formula & case & method & remark & result \\
\hline
β-Si3N4(0001) with 6.0 OH and 6.0 NH per nm² & etch step (*N)2(*NH)Si(OH) + H2O(g) → (*N)2Si(OH)2···*NH2 (H2O adding across the Si-N back bond (to *NH), with a neighbouring group of the surface as the proton's relay), 1.50 nm² cell & transition-state theory on HSE06-D3(BJ)//r²SCAN+rVV10 with a ωB97M-V cluster correction & r2SCAN+rVV10 missed its lab check on barriers; the surface is metastable, as it has a lower form & log₁₀ of the barrier-crossing rate (s⁻¹ per free site) from the gas phase at 25 °C and 1 Torr -22.2; log₁₀ of the barrier-crossing rate (s⁻¹ per free site) from the gas phase at 250 °C and 1 Torr -12.2; log₁₀ of the barrier-crossing rate (s⁻¹ per free site) from the gas phase at 600 °C and 1 Torr -6.9; log10 of the rate constant in s⁻¹ for reaction from the adsorbed state at 25 °C -20.5; log10 of the rate constant in s⁻¹ for reaction from the adsorbed state at 250 °C -6.9; log10 of the rate constant in s⁻¹ for reaction from the adsorbed state at 600 °C 0.3 \\
hydroxylated α-cristobalite SiO$_2$(101) (4.9 OH/nm², single silanols) & etch step (*O)3Si(CH3) + HCl(g) → (*O)2SiCl(CH3) + *OH (HCl breaking the Si-O back bond), in-plane cell area of 1.63 nm² & transition-state theory on RPBE//r²SCAN+rVV10 & r2SCAN+rVV10 missed its lab check on barriers & log₁₀ of the barrier-crossing rate (s⁻¹ per free site) from the gas phase at 25 °C and 1 Torr -29.9; log₁₀ of the barrier-crossing rate (s⁻¹ per free site) from the gas phase at 250 °C and 1 Torr -16.2; log₁₀ of the barrier-crossing rate (s⁻¹ per free site) from the gas phase at 600 °C and 1 Torr -8.7 \\
Si(100)-(2×1), with one F on each dimer atom & etch step F2(g) → F (on a further Si and a further Si) + F (on a further Si), with the surface's Si-Si parted (the first reaction of F2 near the Ge-Si back bond of (*Si)GeF3; once the site has reacted with 2 F2; Ge in place of the reacting Si atom), 1.18 nm² cell & transition-state theory on rev-vdW-DF2//r²SCAN+rVV10 & r2SCAN+rVV10 missed its lab check on barriers; another bond may react more easily; the saddle may be that of another motion & log10 r (r in s⁻¹ per free site) from the gas phase at 1 Torr, 25 °C 3.1; log10 r (r in s⁻¹ per free site) from the gas phase at 1 Torr, 250 °C 3.1; log10 r (r in s⁻¹ per free site) from the gas phase at 1 Torr, 600 °C 3.3; log10 of the rate constant (s⁻¹) from the adsorbed state at 25 °C 11.0 \\
Cl-covered pseudomorphic Si$_{0.5}$Ge$_{0.5}$(001)-2×1 with the in-plane lattice of Si, film strain −2.0% & reaction SiH4(g) + Cl* → H* + SiH3Cl(g) (exchange with a surface group; the two bonds swap partners) at a surface Si atom, surface supercell of 2.36 nm² & transition-state theory on ωB97M-V//r²SCAN+rVV10 with a CCSD(T) cluster correction & not checked against measurements; one random arrangement of the alloy & log10 r (r in s⁻¹ per free site), from the gas phase at 1 Torr and 400 °C -8.8; log10 r (r in s⁻¹ per free site), from the gas phase at 1 Torr and 600 °C -6.1; log10 r (r in s⁻¹ per free site), from the gas phase at 1 Torr and 800 °C -4.3; log10 r (r in s⁻¹ per free site), from the gas phase at 1 Torr and 1000 °C -3.0 \\
Ge(100)-2×1 with the dangling bond of every dimer atom saturated by one H & etch step (*Ge)2GeF2 + HF(g) → (*Ge)GeF3 + *GeH (HF breaking the Ge-Ge back bond; once the site has reacted with 1 HF), in-plane cell area of 1.28 nm² & transition-state theory on HSE06-D3(BJ)//r²SCAN+rVV10 with a ωB97M-V cluster correction & r2SCAN+rVV10 missed its lab check on barriers & log₁₀ of the barrier-crossing rate (s⁻¹ per free site) from the gas phase at 25 °C and 1 Torr -24.2; log₁₀ of the barrier-crossing rate (s⁻¹ per free site) from the gas phase at 250 °C and 1 Torr -12.4; log₁₀ of the barrier-crossing rate (s⁻¹ per free site) from the gas phase at 600 °C and 1 Torr -6.1; log10 of the rate constant in s⁻¹ for reaction from the adsorbed state at 25 °C -20.8; log10 of the rate constant in s⁻¹ for reaction from the adsorbed state at 250 °C -6.4; log10 of the rate constant in s⁻¹ for reaction from the adsorbed state at 600 °C 1.3 \\